G0W0 with the Bethe-Salpeter equation (from r2SCAN) predicts that Be2GeS4 (I-42m) has a G0W0-BSE energy of the first direct exciton of 4.09 eV and a calculated exciton binding energy included in the optical gap of 0.22 eV.

G0W0 with the Wannier-Mott model (from r2SCAN) gives GeIrSe (P21/c, #14) a G0W0-BSE energy of the first direct exciton of 1.62 eV.